HSE06 hybrid DFT run on L12 CrPt3 (Pm-3m), +0.75% biaxial strain in the (110) plane finished: net moment = 0.9 μB/atom; vs experimental value: unstrained CrPt3 (Cu3Au type, Pm-3m): saturation moment per atom = 0.545 μB (0 K, ordered state)
SCAN run on TiNbMo4 (F-43m) finished: density of states within about 0.2 eV of the Fermi level = 0.691 states/eV per atom